First-principles data

According to r2SCAN + T-matrix and Boltzmann transport, In on the Si site in 3C-SiC (-1 charge state, excluding phonon scattering by free carriers) (remark: this method missed its lab check on dopants that give free carriers; the defect's scattering is probably a little low; may not be converged in the phonon mesh) has a defect density threshold for 10% suppression of κ_ph at room temperature of 1.8e+18 per cm³ and a defect density threshold for 50% suppression of κ_ph at room temperature of 5.9e+19 per cm³.

At the HSE06+rVV10 on r2SCAN+rVV10 geometries level, one Ta adatom on unsupported monolayer 1H-MoS2 with both S sites of one vertical column occupied by O (remark: the same calculation in r2SCAN+rVV10 missed its lab check) shows a transition-state energy relative to the isolated atom, for passage through the sheet of -2.91 eV and a saddle-point energy for permeation through the sheet, relative to an adatom on the pristine sheet of 0.02 eV.

According to r2SCAN+rVV10//rev-vdW-DF2, the hexagonal VSi2(20-21) surface (P6_222) (outer planes as cut: VSi2/V/Si2/Si at depths of 0.0/0.6/0.7/1.2 Å) (remark: not checked against measurements) has an E_vac − E_F of 4.55 eV. When VSi2 (P6222) is measured, the work function is 3.2 eV (298 K).

According to RPBE, W substituting for Ir at the Σ3 (111)[1-10] symmetric tilt grain boundary in IrAl with the CsCl structure (one solute per 0.62 nm² of boundary area) (remark: not checked against measurements) has a lowest segregation energy, referenced to a substitutional site in bulk IrAl (negative values favour segregation) of 0.26 eV.

At the DD-r2SCAN level, F on O's site next to F on O's site in HfO2 (Pca21) (in its lowest form at each charge) (remark: not checked against measurements) shows a lowest principal value of the force dipole tensor at defect charge q = 0 (positive when it dilates the crystal) of -0.9 eV, a middle principal value of the elastic dipole tensor P_ij at q = 0 (positive = expands the crystal) of 2.8 eV and a largest principal value of the elastic dipole tensor in charge state 0 (positive for lattice expansion) of 7.2 eV.

According to RPBE ΔSCF on r2SCAN+rVV10 geometries, a surface Ru atom (bonded to H, 6 Al and 4 Ru; level with the adsorbate-free surface's top heavy atom; one of 2 alike) beside reacted HBr (split into Br (on Al and Ru) and H (on Ru)) on bare RuAl(110) (coverage 1.00 per nm²) (remark: its lab check passed, but had no case like this; its calibration, in a metal, may not carry over; other products may be lower) has a BE(Ru 3d5/2) relative to the Fermi edge with single-line experimental calibration of 278.65 eV.

According to ωB97M-V//r2SCAN+rVV10, tBuOH adsorbed on hydroxylated α-Al2O3(0001), with 15.3 bridging OH per nm² (non-dissociative adsorption, θ = 0.73 nm⁻²) (remark: not checked against measurements) has an E_ads (negative for stable adsorption) of -0.84 eV.

At the DFT (r2SCAN) level, wurtzite Al0.67Sc0.33N with 16.7% Y on the cation sublattice (film orientation (0001), +3% biaxial strain, Al24Sc16Y8N48 simulation cell, one quasi-random structure) (remark: not checked against measurements; functionals disagree widely) shows an ε_11^S (static, ⊥ c) of 11.39 and a static relative permittivity ε_r along c at constant strain of 20.00.

At the ωB97M-V//ωB97X-D3(BJ) level, cleavage of free IrOCl⁺ into IrCl and O with the charge retained on the O fragment (remark: not checked against measurements) shows a fragmentation energy at 0 K of 8.65 eV.

According to r2SCAN with semicore states, an O atom (bonded to 1 In and 3 Zn at 1.98 to 2.08 Å) in amorphous In-Ga-Zn oxide (In:Ga:Zn = 4:2:3) (defect-free, quenched sample 2) (remark: such values missed their lab check; a learned potential made the glass; the sign means little, as η is near 1) has a nuclear quadrupole coupling constant C_Q of ¹⁷O of 2.26 MHz.

At the B2GP-PLYP-D3(BJ)//ωB97X-D3(BJ) level, the gas-phase dissociative electron attachment e⁻ + HfBr(NMe2)3 → HfBr(NMe2)2 + NMe2⁻ (remark: not checked against measurements) shows a thermodynamic energy threshold E_thr at 0 K of 3.87 eV.

According to optB88-vdW//rev-vdW-DF2, dissociation of adsorbed Al(C2H5)I into Al(C2H5)* and I* on Al-terminated Al3Ti(110) (remark: the same calculation in rev-vdW-DF2 missed its lab check; the top lies below the separated reactants or products) has an activation barrier relative to the adsorbed reactant of 0.06 eV.

According to DFT (r2SCAN), a complex of a Si vacancy and Ga on the Si site in zinc-blende SiGe (ordered alloy, total magnetic moment 0 μB for q = -1 and 1 μB for q = -2) (remark: the same atoms are lower as another defect; the spin is unsure; the pair isn't bound at some charges; from an extrapolated curve; such barriers missed their lab check, and real ones can be far lower) has a classical barrier to electron trapping by the defect in charge state -1, from configuration-coordinate curves of 0.11 eV.

At the transition-state theory on r2SCAN+rVV10 level, the reaction [C2H3O2]* + Mo(PhEt)2 → [C2H3O2]Mo(PhEt)* + PhEt (Mo(PhEt)2 = bis(ethylbenzene)molybdenum) at a full inhibitor layer of acetic acid (bound by AcOH → C2H3O2* + ½ H2; 5.6 per nm²) on bare (100) face of TiN (A = 1.78 nm², P = 10 Pa) (remark: not checked against measurements; a spectator ligand has slipped on or left its metal; an unconfirmed saddle; with estimated vibrations) shows a log10(r_net / s⁻¹) per site at 150 °C, competing reactions neglected of -37.5, a log10(r_net / s⁻¹) per site at 250 °C, competing reactions neglected of -30.7 and a log10(r_net / s⁻¹) per site at 350 °C, competing reactions neglected of -26.0.

According to binary-encounter-Bethe (BEB) theory on Hartree-Fock orbitals with an ωB97M-V threshold, gaseous ZrClBr2 (name: dibromochlorozirconium) (remark: not checked against measurements; Hartree-Fock's electronic state may differ from DFT's) has a total electron-impact ionization cross section at the peak of 14.8 Å² and an electron energy at the peak of the ionisation cross section of 65 eV.

At the ωB97M-V/SMD//B3LYP-D4 level, the aqueous cleavage of the Ti-N bond of Ti(OH)3-NHTi(OH)3 (a cluster model of the oxidised surface of a nitride of Ti) by acetic acid (plus 3 explicit H2O, etchant conc. 1 M, route beginning with attachment of the incoming group to the metal) (remark: this method missed its lab check; a lower path may exist; the metal has fewer neighbors than in many solids, so may react far more easily than its film; the metal may hold too few waters; ωB97M-V's barriers on metals are below measured ones; forms with a further bridge, which can be much lower, were left out) shows a Gibbs energy of activation at 25 °C taken as the largest increase from the reactants or any preceding minimum of 18.5 kJ/mol and a common logarithm of the transition-state theory (TST) rate per bond per second in 1 molar etchant at 25 °C of 9.6.